Simulation summary

At the PBEsol on r2SCAN geometries level, the model's 6 W atoms bonded to eight W and two O in the electrode in a stack of amorphous Al2O3 between W(110) electrodes with 6.2 more O per nm² (remark: atoms' shifts narrowly missed their lab check; one small model of the interface; the stack has a lower, rebuilt form) shows an average initial-state W 4f core-electron binding energy shift (ΔCEBE) from the mean line in the electrode interior of 0.46 eV, a lowest initial-state W 4f chemical shift referenced to the mean peak position inside the electrode of 0.20 eV and a maximum W 4f initial-state CLS with respect to the average line position in the electrode interior of 0.58 eV. At the RPBE//PBE0-D3(BJ) level, the gas-phase reaction CHF3 → CF2 + HF (remark: not checked against measurements) shows a ΔH_rxn at 298 K of 209.7 kJ/mol. According to HSE06 ΔSCF on r2SCAN+rVV10 geometries, a C atom (bonded to 2 H, O and C) of gaseous 2-dimethylaminoethanol (Hdmae) (isolated, in vacuum) has a C 1s core ionization energy (vacuum-level reference, calibrated using one measured peak) of 291.98 eV and a carbon 1s core-electron binding energy shift (ΔCEBE) from C bonded to 4 H in gaseous CH4 of 1.14 eV. According to HSE06 on r2SCAN geometries, an O atom (neighbours Ga at 1.81 Å (which has 3 O), Zn at 1.94 Å (4 O), In at 2.13 Å (5 O); 3.21 Å from the defect) at an O vacancy holding two H (charge +1; as H2; the missing O was bonded to 2 In, 1 Ga and 1 Zn; nearest metals Zn at 2.2 Å, Ga at 2.3 Å, In at 2.6 Å, In at 2.6 Å and Ga at 3.2 Å) in low-density non-crystalline InGaZnO4 (mass density 4.75 g/cm³) (remark: not checked against measurements; a learned potential made the glass; this form is never the stable one in HSE06) has a ¹⁷O Fermi contact term of -26.6 MHz, a smallest-magnitude principal value of the ¹⁷O hyperfine tensor of -18.3 MHz, an intermediate-magnitude principal value of the ¹⁷O hyperfine tensor of -18.5 MHz and a largest-magnitude principal value of the ¹⁷O hyperfine tensor of -43.0 MHz.